Simulation summary

3R-CaSi2 (space group R-3m), (11-20) surface, 7.6 Å film by vdW-DF => work function φ 3.52 eV
(100)-oriented NbWSi4 surface (space group C2/m), 16.1 Å thick film by DFT (PBE) => work function φ 4.27 eV
(111)-oriented Tl2WCl6 surface (space group Fm-3m), 5.8 Å thick film by r2SCAN+SOC => work function φ 4.65 eV
theta-Al2Cu (space group I4/mcm), (101) surface, 9.4 Å film by DFT (PBEsol) => work function φ 4.59 eV
Sc2Pt3Si2 (space group Pbam), (010) surface, 13.0 Å film by r2SCAN meta-GGA => work function φ 3.65 eV
PdNiSi2 (space group Pmc21), (010) surface, 11.9 Å film by DFT-LDA => work function φ 4.62 eV
HfPdSi, (001)-cut slab, slab thickness of about 11 Å by r2SCAN meta-GGA => work function φ 3.86 eV
(11-20)-oriented RuCuAl4 surface (space group R-3m), 8.2 Å thick film by DFT (PBEsol) => work function φ 4.48 eV
gold (Au) (space group I4/mmm), (001)-oriented surface, 10.1 Å thick film by DFT-LDA => work function φ 5.22 eV; vs expt.: Au (fcc, Fm-3m): work function 5.47 eV (single crystal, (001) face)
TiAl (space group P-6m2), (11-20) surface, 8.5 Å film by r2SCAN meta-GGA => work function φ 3.39 eV
(11-20)-oriented ordered Hg0.5Cd0.5 surface (space group R-3m), 14.2 Å thick film by DFT (PBEsol) => work function φ 4.13 eV
nickel monosilicide (NiSi), (001)-cut slab, approx. thickness 11 Å, Pd instead of the outermost Ni by DFT (PBE) => work function φ 4.51 eV